Simulation summary

formula & system & method & remark & result \\
\hline
bare cubic TaN(100), distorted & surface Ta atom (bonded to 5 N, and to I of the adsorbate; 0.6 Å below the adsorbate-free surface's top heavy atom; one of 4 alike) beside reacted SiI4 (split into I2Si (on Ta) and 2 × I (on Ta)), coverage 0.65 per nm² & r²SCAN ΔSCF on r²SCAN+rVV10 geometries & its lab check passed, but had no case like this; the thin slab distorts; the surface is metastable, as it has a lower form; the slab is probably too thin, so it may be 0.4 eV off; its calibration, in a metal, may not carry over; other products may be lower & Ta 4f7/2 binding energy (referenced to the Fermi level, calibrated to one measured line) 23.96 eV \\
clean Ta(110) & surface Ta atom (bonded to 10 Ta, and to Cl of the adsorbate; 0.1 Å above the adsorbate-free surface's top heavy atom; one of 9 alike) beside the adsorbed product of the step WCl4* → WCl3* + Cl* (earlier: WCl5 dissociates at its bond to Cl), surface coverage 0.81 nm⁻² & RPBE ΔSCF on r²SCAN+rVV10 geometries & its lab check passed, but had no case like this; the product may have lower forms & Ta 4f7/2 binding energy (referenced to the Fermi level, calibrated to one measured line) 22.01 eV; Ta 4f7/2 CLS relative to the substrate component 0.44 eV \\